According to GGA-PBE, Li₂Mn₃S₄ [I4̄2m] has a net magnetic moment of 0.0 μB per atom. At the r²SCAN level, orthorhombic perovskite BaZrS₃ shows a net magnetic moment of 0.0 μB per atom. At the r2SCAN+rVV10 level, Tl₂SeO₄ [P3̄m1] shows a density of 7.21 g/cm³, an energy above competing phases of 7 meV/atom and a cohesive energy of 3.61 eV/atom. As measured, Tl2SeO4 (orthorhombic, Pnma) has a density of 6.875 g/cm³ (298 K). According to r2SCAN+D4, Si4ONH13 [P1] has a formation energy of -0.3 eV per atom. According to vdW-DF3-opt2, NbOBr₂ [C2] has a formation energy of -1.7 eV per atom. At the r²SCAN level, LiCoO₂ [P1̄] (remark: the magnetic order is undecided) shows a largest atomic moment of 2.47 μB, a magnetisation of 0.36 T and a lead of parallel spins over the best other order of 0.0 meV per magnetic atom. At the diffusion Monte Carlo on cohesion (with LDA's fixed nodes) level, (ClOF₃)₂(Cl₂) [P1̄] shows a cohesive energy by diffusion Monte Carlo of 1.55 eV per atom. At the r²SCAN level, Ba3Ti2O6(O2) [P1] shows a density of 5.54 g/cm³, an energy above competing phases of 44 meV/atom and a cohesive energy of 6.00 eV/atom.